Compound & Symmetry & Method & Remark & Directional harmonic mean hole mass ⟨1/m_h*⟩⁻¹ [m_e] \\
\hline
CsRbMgMnF6 & Pmmm & PBEsol+U & doubtful & 1.775 \\